Calculated properties

crystal	symmetry	theory	result
CaOHBr	P63mc	r²SCAN with spin–orbit coupling	spin splitting of the valence band 0.00 meV; conduction-band spin splitting Δ_c 0.00 meV
tetragonal Na3SbS4	-	DFT-r2SCAN	elastic shear modulus 9.3 GPa; tensile modulus 24.7 GPa; Poisson's ratio (μ) 0.32; calculated density 2.84 g/cm³; B 23.3 GPa; universal anisotropy 1.1
MoNbTa2	Fm-3m	DFT-r2SCAN	unscreened Drude plasma energy 8.36 eV; lowest bulk plasmon energy 14.37 eV; plasmonic quality factor −ε_1/ε_2 at 633 nm 0.15; α_s (opaque sample) 33 %; luminous transmittance T_lum for a 10 nm thin film 26 %; average imaginary part of the interband relative permittivity (800–2500 nm) 16
Eu2B5O9Br	Pnn2	DFT-HSE06	calculated smallest valence-to-conduction band separation at the same k-point 3.36 eV
Au3Y3Sb4	I-43d	r²SCAN shifted to the HSE06 gap	RI (long-wavelength limit) 4.57; optical dielectric constant 20.9; index of refraction n for 589 nm light 5.08; photon energy hν at the 1 per micron onset of direct absorption 1.25 eV; calculated excess of the optical onset over the energy gap 0.28 eV; photon energy hν at the 10 per micron onset of direct absorption 1.60 eV
Zr2TiNi4P4	Pm	DFT-r2SCAN	interband imaginary permittivity ε″ at 0.5 eV 29; interband imaginary permittivity ε″ at 0.75 eV 37; interband imaginary permittivity ε″ at 1 eV 35; interband imaginary permittivity ε″ at 1.25 eV 27; interband imaginary permittivity ε″ at 1.5 eV 26; interband imaginary permittivity ε″ at 2 eV 20
Fe8Mo3Ta	P3m1	DFT-r2SCAN	g(E_F) 0.58 per eV per atom
CuPd6Co	P4/mmm	DFT-r2SCAN	m(Co) 2.34 Bohr magnetons
CdHg2Se3	Cc	r²SCAN+rVV10	Cd-site V_zz -0.31 ×10²¹ V/m²; η_Q(Cd) 0.17
CuOsF6	P-31c	DFT-r2SCAN	cohesive energy per atom with spin-orbit coupling (SOC) 3.99 eV/atom
SnIr2Mg4Si	P-6m2	DFT-r2SCAN	ρλ product along the least favorable axis 73.8 ×10⁻¹⁶ Ω m²
Ga4Ag2Mg3	C2/m	DFT-r2SCAN	lightness (L*) 86; color coordinate a* -1; CIELAB b* -3; metric chroma C*_ab 3
GaRh3La3	Cmcm	DFT-r2SCAN	plasma frequency ω_p 2.52 eV; v_F,rms 3.42 ×10⁵ m/s; λ × ρ_0 29.2 ×10⁻¹⁶ Ω m²; smallest principal plasma frequency 1.91 eV; maximum plasma frequency 3.36 eV; ρλ product along the best axis 18.0 ×10⁻¹⁶ Ω m²
Pb3Pt2NiYbLa2	Amm2	DFT-r2SCAN	g(E_F) 0.78 per eV per atom
C11H18O4	P21	r²SCAN+rVV10	effective mass of electrons 9.20 m_0
IrCoSr2	R3m	r²SCAN+rVV10	plasma frequency ω_p 2.91 eV; v_F,rms 4.10 ×10⁵ m/s; λ × ρ_0 24.9 ×10⁻¹⁶ Ω m²; smallest principal plasma frequency 0.57 eV; maximum plasma frequency 3.54 eV; ρλ product along the best axis 16.8 ×10⁻¹⁶ Ω m²